formula & system & functional & remark & leaving-arsenic IAO charge [e] \\
\hline
first saddle point for oxidation of the In-As bond of In(OH)$_2$(H$_2$O)-AsH$_2$, a cluster model of InAs, by H$_2$O$_2$ in water & 3 further explicit waters, etchant at 1 mol/L, multistep oxidation; at this point: As-O forms, O-O breaks and 2 H transfers & ωB97M-V/SMD//B3LYP-D4 & probably too high, as this functional overestimates saddles with a long O-O bond & 0.00 \\